- 4H-SiC (P63mc), Mg on Si's site next to Sc on Si's site, 4H polytype, charge 0, spin 3/2, on the hexagonal site of Si and the quasi-cubic site of Si, about Cs symmetry, nucleus: Si with 4 C at 1.82 to 1.89 Å, 1.82 Å from the atom with the most spin, mean of 2 alike: DD-PBE0 on HSE06 geometries (remark: the ground state is unsure; the isotropic part lacks core polarization) ²⁹Si a_iso 8.78 MHz, anisotropic ²⁹Si hyperfine constant b (A∥ = a + 2b) 0.18 MHz